| compound | space group | functional | remark | result |
|---|---|---|---|---|
| Rb$_{3}$Cl$_{2}$Br | P$\bar{3}$m1, trigonal | r2SCAN meta-GGA | doubtful | hole eff. mass (directional harmonic avg.) 2.747 m_0 |
| Nb$_{2}$S$_{5}$ | C2/m, monoclinic | r2SCAN meta-GGA | doubtful: it relaxed to a cell whose proportions differ from the given one's by over 8% | hole eff. mass (directional harmonic avg.) 1.071 m_0; polycrystalline shear modulus in the Voigt-Reuss-Hill approximation 9.72 GPa; Young's modulus E in the Hill approximation 24.85 GPa; isotropic Poisson ratio (VRH) 0.279; polycrystalline longitudinal sound velocity 3.334 km s⁻¹ |